Computed values

With HISS, we obtain for Ge dangling bond back-bonded to three Ge atoms, plus added OH, near the SiO2/Ge(001) interface (d_int = 1.0 Å (in Ge, from interface #2)) (remark: one site in one model; shallow levels aren't counted; a lower structure may be missing; its depth differs with its charge) a charge state stable for all Fermi levels in the Ge band gap of 0.00 e.
Calculations on a Ge dangling bond (backed by three Ge) with added NH2 near the interface of GeO2 on Ge(001) (0.8 Å into the Ge from interface 1) with HSE (remark: one site in one model; shallow levels aren't counted; a lower structure may be missing) yield a charge state stable for all Fermi levels in the Ge band gap of 0.00 e.
With r²SCAN, we obtain for a germanium dangling bond with three germanium neighbors after chlorine addition, close to the interface of Al2O3 with Ge(001) (0.3 Å inside the Ge from interface 1, where its top (001) surface meets Al2O3) (remark: one site in one model; shallow levels aren't counted; a lower structure may be missing; the passivant also bonds to other atoms) a charge state stable for all Fermi levels in the Ge band gap of 0.00 e.